DFT results

| Crystal | Space group | System | Theory | Result |
|---|---|---|---|---|
| theta-TaN | P-6m2 | (11-20) surface, 7.4 Å film | PBE | mean nearest-neighbour distance 2.150 angstrom; vertical distance between the film's topmost and bottommost nuclei 5.715 angstrom; shortest interatomic contact 2.062 angstrom |
| orthorhombic ordered W$_{0.5}$Mo$_{0.5}$Te$_2$ | Pmn2$_1$ | two-dimensional structure, 2L | PBE+D3(BJ) | mean nearest-neighbour distance 2.734 angstrom; z$_{max}$ − z$_{min}$ of the atomic positions 10.95 angstrom; average layer spacing d$_{avg}$ 6.801 angstrom |
| alpha-thallium metal(11$\bar{2}$0) slab | - | 8.6 Å thick film | PBEsol | mean nearest-neighbour distance 3.273 angstrom; vertical distance between the film's topmost and bottommost nuclei 6.464 angstrom; shortest interatomic contact 3.232 angstrom |
| CoAl6 | - | (001) film, about 13 Å thick, with Ga for the outermost Al | PBE | mean nearest-neighbour distance 2.603 angstrom; z$_{max}$ − z$_{min}$ of the atomic positions 12.09 angstrom; minimum distance d$_{min}$ from a substitution site to any atom in the rest of the slab 2.712 angstrom |
| monoclinic TaNbO$_5$(010) slab | P2$_1$/m | 3.8 Å thick film | PBEsol | mean nearest-neighbour distance 1.848 angstrom; vertical distance between the film's topmost and bottommost nuclei 2.232 angstrom; shortest interatomic contact 1.808 angstrom |
| trigonal Al$_6$SbP$_2$As$_3$(10$\bar{1}$0) slab | P31m | 18.1 Å thick film | PBEsol | mean nearest-neighbour distance 2.407 angstrom; vertical distance between the film's topmost and bottommost nuclei 16.59 angstrom; shortest interatomic contact 2.296 angstrom |
| orthorhombic VSnO$_4$(100) slab | Cmmm | 9.7 Å thick film | PBEsol | mean nearest-neighbour distance 1.908 angstrom; vertical distance between the film's topmost and bottommost nuclei 9.258 angstrom; shortest interatomic contact 1.783 angstrom |
| monoclinic ordered W$_{0.6}$Mo$_{0.4}$(100) slab | C2/m | 6.4 Å thick film | LDA | mean nearest-neighbour distance 2.585 angstrom; vertical distance between the film's topmost and bottommost nuclei 4.814 angstrom; shortest interatomic contact 2.559 angstrom |
| orthorhombic AuCuSn$_2$(010) slab | Imm2 | 10.5 Å thick film | PBEsol | mean nearest-neighbour distance 2.636 angstrom; vertical distance between the film's topmost and bottommost nuclei 10.21 angstrom; shortest interatomic contact 2.482 angstrom |
| B2 RuTi | Pm-3m | (110) surface, 8.6 Å film | r2SCAN | mean nearest-neighbour distance 2.593 angstrom; vertical distance between the film's topmost and bottommost nuclei 6.507 angstrom; shortest interatomic contact 2.528 angstrom |
| GeBi2Se2Te2 | R3m | sheet, 2 layers | rev-vdW-DF2 | mean nearest-neighbour distance 2.928 angstrom; z$_{max}$ − z$_{min}$ of the atomic positions 24.64 angstrom; average layer spacing d$_{avg}$ 13.68 angstrom |
| rocksalt sodium bromide(110) slab | - | 8.5 Å thick film | PBE | mean nearest-neighbour distance 2.886 angstrom; vertical distance between the film's topmost and bottommost nuclei 6.498 angstrom; shortest interatomic contact 2.861 angstrom |
| orthorhombic ordered W$_{0.5}$Mo$_{0.5}$S$_{0.5}$Se$_{1.5}$ | Pmn2$_1$ | two-dimensional structure, 2L | PBE+D3(BJ) | mean nearest-neighbour distance 2.469 angstrom; z$_{max}$ − z$_{min}$ of the atomic positions 9.736 angstrom; average layer spacing d$_{avg}$ 6.330 angstrom |
| cadmium diarsenate | - | thin film exposing the (110) face, approx. thickness 11 Å, S instead of the outermost O | PBEsol | mean nearest-neighbour distance 1.835 angstrom; z$_{max}$ − z$_{min}$ of the atomic positions 11.24 angstrom; minimum distance d$_{min}$ from a substitution site to any atom in the rest of the slab 2.154 angstrom |
| monoclinic OsRuAs$_4$(110) slab | P2/m | 10.6 Å thick film | PBE | mean nearest-neighbour distance 2.426 angstrom; vertical distance between the film's topmost and bottommost nuclei 8.720 angstrom; shortest interatomic contact 2.382 angstrom |
| trigonal Sn$_2$GePb(11$\bar{2}$0) slab | P3m1 | 4.5 Å thick film | PBEsol | mean nearest-neighbour distance 2.704 angstrom; vertical distance between the film's topmost and bottommost nuclei 3.276 angstrom; shortest interatomic contact 2.635 angstrom |
| delta-titanium mononitride(001) slab | - | 4.2 Å thick film | PBE | mean nearest-neighbour distance 2.058 angstrom; vertical distance between the film's topmost and bottommost nuclei 2.198 angstrom; shortest interatomic contact 2.058 angstrom |
| SnMoS4 | Cm | sheet, 1 layer | PBE+D3(BJ) | mean nearest-neighbour distance 2.453 angstrom; z$_{max}$ − z$_{min}$ of the atomic positions 3.137 angstrom; lattice parameter a 3.294 angstrom; cell parameter along the b axis 6.231 angstrom |
| In6Se5S | Cm | sheet, 1 layer | PBE+D3(BJ) | mean nearest-neighbour distance 2.625 angstrom; z$_{max}$ − z$_{min}$ of the atomic positions 5.433 angstrom; lattice parameter a 3.992 angstrom; cell parameter along the b axis 20.70 angstrom |
| TaV | Cmmm | (100) surface, 9.7 Å film | PBE | mean nearest-neighbour distance 2.625 angstrom; vertical distance between the film's topmost and bottommost nuclei 7.816 angstrom; shortest interatomic contact 2.549 angstrom |
| 1T-platinum(IV) selenide | P$\bar{3}$m1 | two-dimensional structure, 2L | PBE+D3(BJ) | mean nearest-neighbour distance 2.518 angstrom; z$_{max}$ − z$_{min}$ of the atomic positions 7.608 angstrom; average layer spacing d$_{avg}$ 4.978 angstrom |
| trigonal AgCuAl(11$\bar{2}$0) slab | P3m1 | 7.0 Å thick film | PBEsol | mean nearest-neighbour distance 2.527 angstrom; vertical distance between the film's topmost and bottommost nuclei 5.703 angstrom; shortest interatomic contact 2.429 angstrom |
| α-stannous oxide | P4/nmm | two-dimensional structure, layer number N = 1 | PBE+D3(BJ) | mean nearest-neighbour distance 2.246 angstrom; z$_{max}$ − z$_{min}$ of the atomic positions 2.371 angstrom; lattice parameter a 3.816 angstrom |
| orthorhombic ruthenium diboride(100) slab | Pmmn | 7.1 Å thick film | r2SCAN | mean nearest-neighbour distance 1.883 angstrom; vertical distance between the film's topmost and bottommost nuclei 5.578 angstrom; shortest interatomic contact 1.713 angstrom |